When Ni(Me-amd) adsorbed on Si-terminated NiSi2(111) precovered with 5.2 Cl per nm² (1.15 nm² cell, Me-amd: N,N'-dimethylacetamidinate) is calculated with RPBE//rev-vdW-DF2 (remark: the same calculation in rev-vdW-DF2 missed its lab check on clean surfaces), the formation energy ΔEf with respect to solid nickel and gaseous CH₄, NH₃ and H₂ is 4.32 eV and the adsorption energy difference from the bare surface (positive if weaker) is 0.31 eV.